First-principles data

SiO2 on Si0.75Ge0.25(001) pseudomorphic to Si, Si atom (bonded to 1 H at 1.48 Å, 2 O at 1.64 to 1.65 Å and 1 Si at 2.31 Å; bonded to the added H; 0.2 Å into the Si0.75Ge0.25 from the interface) at interstitial H (charge 0; spin moment 1 μB; 0.6 Å into the amorphous SiO2 from the interface) in a stack by PBEsol ΔSCF on HSE06 geometries (remark: atoms' shifts narrowly missed their lab check; one small model of the interface; the alloy is an ordered stand-in; includes a wider rearrangement of the stack; the frozen core made Si's shifts 12% too large in test molecules) -> Si 2p ΔBE (initial-state part, ref. mean BE inside Si0.75Ge0.25 without the defect) 0.62 eV, Si 2p final-state shift vs. the average peak position in the interior of the pristine Si0.75Ge0.25 1.10 eV
HfO2 on (001) silicon, Si atom (bonded to 4 Si at 2.41 to 2.54 Å; 0.8 Å from the defect's centre; 4.0 Å into the Si from the interface) at a Si vacancy (charge -1; spin moment 1 μB; 4.6 Å into the Si from the interface) in a stack by PBEsol ΔSCF on HSE06 geometries (remark: atoms' shifts narrowly missed their lab check; one small model of the interface; atoms move off their sites; the frozen core made Si's shifts 12% too large in test molecules) -> initial-state contribution to the Si 2p core-level shift relative to the mean line position inside the defect-free Si 0.40 eV, final-state shift ΔE_FS(Si 2p) from the mean line inside defect-free Si -0.18 eV